PBEsol predicts that SnSi5C6 [P3m1] (under 3 GPa) has a lowest zone-centre optic mode frequency (negative when imaginary) of 89.28 1/cm.
PBE predicts that 2H delafossite copper gallium oxide has a lowest zone-centre optic mode frequency (negative when imaginary) of 52.59 1/cm.
PET-MAD-S 1.6 (machine-learned potential) gives hcp iridium [P63/mmc] (+2% (0001) biaxial strain) a lowest zone-centre optic mode frequency (negative when imaginary) of 107.5 1/cm.
r2SCAN predicts that zinc telluride [P6422] (+2.25% (0001) biaxial strain) has a lowest zone-centre optic mode frequency (negative when imaginary) of 51.65 1/cm.